DFT results

When dissociative attachment of an electron to an isolated La(SH) molecule yielding SH⁻ and atomic La is calculated with r2SCAN-D4//ωB97X-D3(BJ) (remark: not checked against measurements; an atom's spin-orbit lowering may be too small), the thermochemical threshold energy at 0 K is 1.57 eV.
We ran hybrid DFT (HSE06) on Mn on the Ge site in tetragonal GeO2 (in its lowest form at each charge) (remark: not checked against measurements) and found that its relaxation volume (charge -1, Fermi level at the valence band top) is 5.8 Å³ and its relaxation volume (charge -1, Fermi level at the conduction band bottom) is -2.6 Å³.
When the reaction [C4H11O3P]* + Ru(tmm)(CO)3 → [C4H11O3P]Ru(tmm)(CO)2* + CO (Ru(tmm)(CO)3 = tricarbonyl(trimethylenemethane)ruthenium) at a full inhibitor layer of butylphosphonic acid (bound by BuPO3H2 + OH* → PC4H10O3* + H2O; 3.4 per nm²) on amorphous TiO2 with 4.1 OH per nm² (1.46 nm² cell, gas at 10 Pa) is calculated with transition-state theory on r2SCAN+rVV10 (remark: not checked against measurements; one patch of a glass that a learned potential made; the separated products may be too high; with estimated vibrations), the Arrhenius activation energy of desorption of the gaseous product (250 °C) is 0.20 eV, the log10 of the prefactor of desorption of the gaseous product in s⁻¹ (250 °C) is 14.3 and the log10 of the rate constant of desorption of the gaseous product in s⁻¹ (250 °C) is 12.4.
When a Ga atom (bonded to 4 O at 1.83 to 1.92 Å) in In-Ga-Zn oxide (amorphous, 2:3:1 metal atomic ratio) (defect-free, quenched sample 1) is calculated with DFT (r2SCAN) (remark: such values missed their lab check; a learned potential made the glass), the quadrupole coupling C_Q of ⁷¹Ga is -24.1 MHz and the field-gradient asymmetry η is 0.74.
When a defect pair of Hf on the Si site and O on the N site in β-Si3N4 (charge -3, C1 but nearly Cs symmetry) is calculated with DFT (r2SCAN), the bond length O-Si (at the defect) is 1.632 Å and the net spin moment is 0 μB.
We ran DFT (r2SCAN) on an O atom (bonded to 2 In and 2 Ga; 3.69 Å from the defect) at interstitial H (charge +1; as a hydroxyl; nearest metals Ga at 2.5 Å, Zn at 2.7 Å, In at 2.8 Å, Ga at 3.4 Å and Ga at 3.4 Å) in In-Ga-Zn oxide (amorphous, 1:3:2 metal atomic ratio) (remark: not checked against measurements; a learned potential made the glass; without the cell's charged background, about 0.2 eV higher per unit of positive charge; with the core hole its sign may differ) and found that its initial-state O 1s binding-energy shift (relative to its element's mean in the defect-free film) is 0.34 eV and its initial-state O 1s binding-energy shift (relative to the same atom without the defect) is -0.06 eV.
When the aqueous reaction H2O + H16O2Si10 (SMILES O[Si]1(O)[SiH]2[SiH2][SiH]3[SiH2][SiH]([SiH2]2)[SiH2][SiH]1[SiH2]3) → H18O3Si10 (SMILES O[Si](O)(O)[SiH]1[SiH2][SiH]2[SiH2][SiH2][SiH2][SiH]([SiH2]2)[SiH2]1) (undissociated molecules at 1 mol/L in pure water, no explicit solvent) is calculated with ωB97M-V/C-PCM//B3LYP-D4 (remark: checked against only a few measurements), the Gibbs energy of reaction at 25 °C is -79.3 kJ/mol.
When (Ca, Ge)-codoped AlN in the rocksalt structure (8.33% and 8.33% of cation sites, respectively) (stress-free, one quasi-random Al40Ca4Ge4N48 cell) is calculated with r2SCAN+rVV10, the effective coordination number of Al is 5.8, the mean bond length of Al is 2.039 Å, the effective coordination number of Ge is 5.8, the mean bond length of Ge is 2.020 Å, the effective coordination number of Ca is 6.0 and the mean bond length of Ca is 2.232 Å.